First-principles data

Compound & Space group & Theory & Result \\
\hline
AgK$_3$Se$_8$Sn$_3$ & No. 125 & r2SCAN+rVV10 & ΔH$_f$ -0.79 eV atom⁻¹ \\
As$_4$Ni$_2$Sr$_3$Zn$_2$ & No. 164 & r²SCAN & density of states at the Fermi level 0.43 per eV per atom \\